Calculated properties

Crystal, Space group, Case, Functional, Remark, Result
ScLiS2, P3m1, -, hybrid DFT (HSE06), -, formation energy per atom -2.0 eV atom⁻¹
TeS₂, R3̄m, "-3% biaxial strain parallel to (0001), zero out-of-plane strain", r2SCAN+D3(BJ), -, calculated min. direct gap 0.668 eV
AuInSn, F4̄3m, -, DFT (PBEsol), -, C44 16.01 GPa; direction-averaged Drude plasma frequency 6.666 eV; mean ρ_0 × λ over crystal directions 12.63 10⁻¹⁶ Ω m²; VRH Poisson's ratio 0.395; longitudinal sound speed in the polycrystalline material 3.134 km/s; polycrystalline transverse sound velocity 1.305 km/s
Zr2CO, R-3m, -, DFT-LDA, -, DOS near E_F (about ±0.2 eV) 0.293 states/eV per atom; ⟨v_F⟩ 7.117 10⁵ m/s
Cs₂MnCl₄Br₂, I4/mmm, -, PET-OMat-S (machine-learned potential), -, mean atomic volume 34 Å^3/atom
CdScSbTe, R3m, -, DFT (r2SCAN), -, frequency of the lowest Γ-point optical mode (negative values denote imaginary frequencies) 28.60 1/cm
CoGaGe, F4̄3m, -, hybrid DFT (HSE06), without LO-TO splitting, highest-frequency Γ mode without LO–TO splitting 232 1/cm
Ti2Ru, P-3m1, -, hybrid DFT (HSE06), -, magnetic moment per atom 0.5 μ_B/atom
CsHO, Cmc21, "+3% biaxial strain in the (001) plane, other dimensions held", DFT (r2SCAN), -, nearest-neighbor distance averaged over all atoms 1.668 Å; shortest bond length from H to its first coordination sphere 0.969 Å; longest H bond length in the first coordination shell 0.969 Å
RuPt, P4/nmm, -, hybrid DFT (HSE06), -, formation energy per atom 0.0 eV atom⁻¹
Zr₃TiSe₂Te₆, P2/m, (001) plane strained biaxially by +1%, HSE06+D3(BJ), -, mean atomic volume 27 Å^3/atom
MoAg₃, Pmmm, -, DFT (r2SCAN), -, frequency of the lowest Γ-point optical mode (negative values denote imaginary frequencies) 56.74 1/cm